{"compound": "E-phase TiNiSi", "system": "neutral antisite nickel on the silicon sublattice (Ni_Si), supercell size: 24 atoms, reference: pure elements", "method": "WC", "remark": "doubtful: it includes the strain energy of another functional's geometry", "defect formation energy [eV]": 2.39}
{"compound": "hexagonal MgHf4InC2 (magnesium hafnium indium carbide)", "space_group": "P-6m2", "system": "cadmium-on-indium substitution (Cd_In), 1 out of 4", "method": "r²SCAN", "density of states within about 0.4 eV of the Fermi level [states/eV per atom]": 0.464}